{"formula": "AgCa11Co8Ge12O48", "sg": "C2, no. 5", "xc": "r2SCAN+U", "density [g/cm³]": 4.74, "energy above competing phases [meV/atom]": 20}
{"formula": "BiO40RhSn14Ti4", "sg": "P-1, no. 2", "xc": "r2SCANh", "density [g/cm³]": 6.65}
{"formula": "Al2AsSbSe4Zn4", "sg": "C2, no. 5", "xc": "r²SCAN", "density [g/cm³]": 4.80, "energy above competing phases [meV/atom]": 41, "cohesive energy [eV/atom]": 3.06}
{"formula": "CaNb2O4", "sg": "Cmm2", "xc": "r²SCAN", "density [g/cm³]": 5.47, "energy above competing phases [meV/atom]": -78, "cohesive energy [eV/atom]": 6.68}
{"formula": "HfTe6Zn4", "sg": "P-3m1, no. 164", "xc": "r²SCAN", "density [g/cm³]": 6.06, "energy above competing phases [meV/atom]": 138, "cohesive energy [eV/atom]": 2.90, "states at Fermi level [per eV per atom]": 0.30}
{"formula": "Hf6N9Y", "sg": "R-3, no. 148", "xc": "GGA-PBEsol", "density [g/cm³]": 9.79, "energy above competing phases [meV/atom]": 76}
{"formula": "CdTe2", "sg": "Pnnm, no. 58", "xc": "r2SCAN+rVV10", "density [g/cm³]": 6.41, "energy above competing phases [meV/atom]": 82, "cohesive energy [eV/atom]": 2.37}
{"formula": "Ca2Pb4S7Sr", "sg": "C2/m, no. 12", "xc": "r2SCAN+rVV10", "density [g/cm³]": 5.66, "energy above competing phases [meV/atom]": 21, "cohesive energy [eV/atom]": 4.30}